{"compound": "Hf2ZrS4Se2", "space_group": "P1, triclinic", "system": "Ti at the Zr position, 1 in 4", "method": "r2SCAN+D3(BJ)-ATM", "calculated widest gap near the Fermi level [eV]": 0.883, "calculated gap between filled and empty levels [eV]": 0.883}
{"compound": "MgZn3Si2O8", "space_group": "Imm2", "system": "neutral Si-on-Zn antisite (4-fold site), 28-atom cell", "method": "PBEsol+D3(BJ)", "calculated widest gap near the Fermi level [eV]": 1.031, "calculated gap between filled and empty levels [eV]": 0.855}
{"compound": "In3GaS4", "space_group": "Pm", "system": "neutral S vacancy (site 4 of 4), 32-atom cell", "method": "HSE12s", "calculated widest gap near the Fermi level [eV]": 1.054, "calculated gap between filled and empty levels [eV]": 1.054}
{"compound": "ordered Cd0.5Zn0.5SiAs2", "space_group": "I-4, tetragonal", "system": "Hg at the Zn position, 1 in 8", "method": "r2SCAN0", "calculated widest gap near the Fermi level [eV]": 2.636, "calculated gap between filled and empty levels [eV]": 2.636}